Computed values

Q: What does r2SCAN give for Al2 N1 O1 Sc6 in Fm3̄m, no. 225?
A: The V/N is 16.9 Å³ per atom.

Task: estimate the HSE06 result for Al4 As1 P1 Sb2 in R3m, no. 160.
Answer: calculated minimum direct band gap 1.221 eV

Q: What does PET-OMAD-S (machine-learned potential) give for ScTiCu4GeAl in P4/mmm?
A: The V/N is 13.8 Å³ per atom.

Task: estimate the AK13 result for Al4 As3 In3 P4 in R3m, no. 160.
Answer: harmonic mean of the directional hole effective masses 0.396 mₑ

Task: estimate the mBEEF result for Al2 As1 Ni3 in R3̄m, no. 166 (remark: doubtful: it includes the strain energy of another functional's geometry).
Answer: E_form -0.44 eV atom⁻¹

Q: What does PBEsol give for Be1 K2 O2 in I4/mmm, no. 139?
A: The low-frequency dielectric constant is 6.7.

When Ca2SnO4 (Pbam) is measured, the band gap is 5.05 eV.
Task: estimate the r2SCAN result for Ca2SnO4 in Pbam.
Answer: calculated bandgap 3.52 eV

Task: estimate the PBEsol result for Al4 Au1 Mg1 in C2/m, no. 12.
Answer: Debye temperature from elastic constants 249.0 K